Computed values

crystal & space group & system & functional & remark & result \\
\hline
monoclinic zirconium(IV) oxide & - & Ir substituting for Zr, spin state with total moment 1 μB for defect charge 0 and 0 μB for defect charge -1 & HSE06 & the host also self-traps holes; from an extrapolated curve; such barriers missed their lab check, and real ones can be far lower & classical capture barrier from the configuration-coordinate curves (hole capture at charge -1) 1.05 eV \\
gas-phase proton-transfer reaction TiCl$_4$ + CH$_3$CH$_2$OH → Ti(CH$_3$CH$_2$O)Cl$_3$ + HCl & - & - & r2SCAN-D4//ωB97X-D3(BJ) & the same calculation in ωB97M-V missed its lab check on activation energies & activation enthalpy at 298 K (from separated reactants, singlet path) 2.5 kJ/mol \\
dissociation of adsorbed HN(CH$_3$)$_2$ into adsorbed CH$_3$NHCH$_2$ and H on the Co/Si-terminated CoSi$_2$(110) surface & - & - & rev-vdW-DF2 & - & C-H distance in the transition state (breaking bond) 1.54 Å; magnitude of the transition state's imaginary frequency (rigid slab) 837 cm-1; net Bader charge on the adsorbate in the transition state -0.36 e; zero-point correction to the forward barrier -0.16 eV \\
4H-carborundum & - & Mn substituting for Si, -1 charge state with 4 unpaired electrons, at the Si k site of the 4H polytype & r2SCAN & rough, as its electronic state depends on the k-points & distance from Mn to C (the 4 nearest C) 2.01 Å \\
Ru(acac)3 adsorbed on Si0.5Ge0.5(100)-(2×1), with one H on each dimer atom & - & non-dissociative adsorption, θ = 0.41 nm⁻² & r2SCAN+rVV10 & not checked against measurements; one random arrangement of the alloy & adsorption energy (negative if bound) -0.68 eV \\
Nb2N & P-31m & Ca migration by the vacancy mechanism, on Nb's site, paired with a vacancy of Nb & PBEsol on r2SCAN geometries & not checked against measurements & solute-vacancy binding energy (positive if they attract) 0.34 eV \\
amorphous Ta3N5 & - & one He atom, at one cell's lowest site, centred 2.6 Å from the nearest atom of the undisturbed glass, closest contact He to N 2.61 Å & r2SCAN+rVV10 & not checked against measurements; a learned potential made the glass & solution energy (from the free gas, negative if bound) 0.12 eV; zero-point correction to the solution energy 0.05 eV \\
Ir(CH$_2$CHCH$_2$)(CO)$_3$* + O* -> Ir(CO)$_3$* + CH$_2$CH(CH$_2$)O* on Ir (100) & - & - & harmonic transition-state theory on r2SCAN+rVV10//rev-vdW-DF2 & the same calculation in rev-vdW-DF2 missed its lab check on barriers; no saddle was found on the path & log10 of the forward rate constant in s⁻¹ (200 °C, per site at unit coverages) -10.9; log10 of the forward rate constant in s⁻¹ (300 °C, per site at unit coverages) -6.4; log10 of the forward rate constant in s⁻¹ (400 °C, per site at unit coverages) -3.2; log10 of the backward rate constant in s⁻¹ (300 °C, per site at unit coverages) -8.3 \\